DFT results

r²SCAN gives Si-site Ti at the coincidence heterointerface of CoSi2(111) (Si termination) with Si3N4(0001) (β phase) (0.49 nm² of interface per solute atom, surface cell ratio 4:1, relative rotation 0°, residual Si3N4 strain -1.2% / -1.2%) (remark: not checked against measurements; an idealized interface, with no sites tried inside the Si3N4; the fracture surfaces are metastable; includes a transfer of charge that parted faces wouldn't have) an impurity segregation energy to the cleaved Si3N4 face from substitutional solution in bulk CoSi2 (negative favours segregation) of 0.06 eV.
r²SCAN predicts that substitutional B on the Si site at the Si-terminated CoSi2(111)/Ta-terminated WC-type TaN(0001) coincidence interface (0.86 nm² of interface per solute atom, surface cell ratio 7:12, relative rotation 10.9°, residual TaN strain -2.2% / -2.2%) (remark: not checked against measurements; an idealized interface, with no sites tried inside the TaN; the conductor would break within itself first) has a free-surface segregation energy from a substitutional site in bulk CoSi2 (negative if bound), solute on the CoSi2 fracture surface of -0.73 eV.
r²SCAN predicts that S substituting for Co at the coincidence interface of Si-terminated CoSi2(111) with Si-terminated 3C-SiC(111) (1.10 nm² of interface per solute atom, surface cell ratio 9:13, relative rotation 13.9°, residual SiC strain 1.5% / 1.5%) (remark: not checked against measurements; an idealized interface, with no sites tried inside the SiC) has a free-surface segregation energy from a substitutional site in bulk CoSi2 (negative if bound), solute on the CoSi2 fracture surface of -2.33 eV.
r²SCAN gives S substituting for Co at the coincidence interface of Si-terminated CoSi2(111) with N-terminated wurtzite AlN(000-1) (1.10 nm² of interface per solute atom, surface cell ratio 9:13, relative rotation 13.9°, residual AlN strain 0.7% / 0.7%) (remark: not checked against measurements; an idealized interface, with no sites tried inside the AlN; the conductor would break within itself first) a free-surface segregation energy from a substitutional site in bulk CoSi2 (negative if bound), solute on the CoSi2 fracture surface of -2.36 eV.